## Cu1 Pt1 Ti2 [P4/mmm]
v2-sregTM results
N(E) within ~0.4 eV of EF: 1.122 states/eV per atom

## Al7 As1 P6 [R3m], neutral aluminum vacancy defect (VAl) (site 7 of 7), supercell size: 56 atoms, reference: pure elements
r2SCAN+rVV10 results
remark: doubtful: it includes the strain energy of another functional's geometry
defect formation energy: 5.3 eV

## Br2 Cl2 Cs2 Pb1 [I4/mmm]
HSE06 results
mean atomic volume: 42 Å3/atom

## (1 0 0) Ag1 Mg1 Zn2 surface [I-4m2], film thickness 6.1 Å
PBEsol results
remark: doubtful: the cell's symmetry or starting geometry may have kept it from a lower structure
specific surface energy: 1.0 J m⁻²

## Sr2CuSi [R3m], (11-20) surface, 8.3 Å film
HSE06 results
calculated bandgap energy: 0.0 eV

## Ba4 Ge3 Mg4 Si1 [Pm]
MACE-MPA-0 (machine-learned potential) results
mean atomic volume: 29 Å3/atom

## Al1 Ga2 N4 Sc1 [Amm2], phosphorus on the nitrogen site (PN) (next to 1 Al, 2 Ga and 1 Sc), 1-in-16 replacement
HSE06 results
ΔE_sub: 2.4 eV

## Ni2 Sb1 Zr1 [P6_3/mmc], aluminum on the nickel site (AlNi), 1-in-16 replacement
BLYP results
N(E) within ~0.4 eV of EF: 0.501 states/eV per atom

## B2 Cr1 Ir5 Sc2 [P4/mbm]
HSE06 results
highest spin moment of any atom: 2.983 Bohr magnetons

## Ba5V5O14 [P-3m1], Y substituting for V (site 1 of 3), 1 in 5
r²SCAN results
N(E) within ~0.4 eV of EF: 0.218 states/eV per atom
spin polarization near EF: 99.65 %
total magnetic moment per cell: 5 Bohr magnetons
highest spin moment of any atom: 1.621 Bohr magnetons

## SnZrS3 [Pnma]
r²SCAN results
formation energy from the elements: -1.3 eV per atom

## Z-phase TaCrN [P4/nmm]
HSE06 results
N(E) within ~0.2 eV of EF: 0.251 states/eV per atom